Simulation summary

## Fe3Si in Fm-3m, double counting: fixed, kelvin: 600
PBEsol+DMFT at 600 K with a fixed double counting, paramagnetic results
paramagnetic DMFT band gap: 0.0 eV
largest screened local moment along one axis from paramagnetic DMFT: 2.40 μB
max. local √⟨m_z²⟩ (DMFT): 2.62 μB
lab value: Fe3Si (Fm-3m): band gap = 0 eV (metallic, no gap)

## AlGa₂Mn₃(131) slab in Cmmm, orthorhombic
r2SCAN results
surface energy: 1.3 J/m^2

## HgCd7Te8 in F-43m
r2SCAN+rVV10 results
shear modulus G: 14 GPa
Young's modulus: 37 GPa

## ZnMn₂C in P6₃/mmc, hexagonal
r2SCAN results
remark: the magnetic order is undecided
maximum magnetic moment on an individual atom: 2.55 μB
magnetization: 0.00 T
abs(P(EF)): 0.00 %
energy advantage of parallel spin alignment over the best alternative arrangement: -3 meV per magnetic atom

## ZrHf₂C₂ in R-3m, rhombohedral
r2SCAN results
magnetic moment: 0.0 μB per atom

## Co₂₁Ge₂B₆ in Fm-3m, cubic
r2SCAN results
shear modulus G: 89 GPa
Young's modulus: 236 GPa

## Zn₁₂Pd₃Mn(112) slab in P4/mmm, tetragonal
r2SCAN results
surface energy: 1.2 J/m^2

## BeY₂O₄ in Pnma, orthorhombic
HSE06 results
Young's modulus E from the HSE06 hybrid functional: 169 GPa
shear modulus G: 66.5 GPa
bulk modulus: 124 GPa